Calculated properties

Q: What does r2SCAN meta-GGA give for an O atom (bonded to 2 In and 1 Ga; 1.85 Å from the defect) at an O vacancy holding two H (charge +2; as one H on metal and a hydroxyl; the missing O was bonded to 2 Ga and 1 Zn; nearest metals Ga at 1.8 Å, Zn at 1.9 Å, Ga at 2.4 Å, In at 2.8 Å and Zn at 3.6 Å) in amorphous InGaZnO4 (cooled at 270 K/ps) (remark: not checked against measurements; a learned potential made the glass; includes a lasting rearrangement of the glass; without the cell's charged background, about 0.2 eV higher per unit of positive charge; with the core hole its sign may differ)?
A: The initial-state oxygen 1s core-electron binding energy minus its mean value in the film without defects is 0.13 eV and the initial-state O 1s core-level binding energy shift relative to the same atom in the defect-free structure is 0.43 eV.